Calculated properties

PbCdSSe (P3m1, No. 156)
functional: DFT (LDA)
harmonic mean of the directional hole effective masses: 0.675 m0

CdIn₂SnO₆ (R3, No. 146)
functional: r2SCAN+D3(BJ)
harmonic mean of the directional hole effective masses: 1.944 m0

AgIn₂AlF₆ (Fm3̄m, No. 225)
functional: DFT-PBEsol
remark: doubtful
harmonic mean of the directional hole effective masses: 5.882 m0

La₆N₂O₂SeS₃ (Cm, No. 8)
functional: DFT-PBEsol
remark: doubtful
harmonic mean of the directional hole effective masses: 3.393 m0

ordered Rb₂.₅Na₀.₅CO₃F (Pm, No. 6)
functional: DFT-PBEsol
remark: doubtful
harmonic mean of the directional hole effective masses: 5.160 m0

KAgGa2S4 (I-42m)
functional: DFT-PBEsol
remark: doubtful
harmonic mean of the directional hole effective masses: 1.495 m0

NaLi3Sr2S4 (Cm)
functional: DFT (LDA)
harmonic mean of the directional hole effective masses: 0.684 m0

MgZn₅Se₆ (P3m1, No. 156)
functional: GLLB-SC
harmonic mean of the directional hole effective masses: 0.374 m0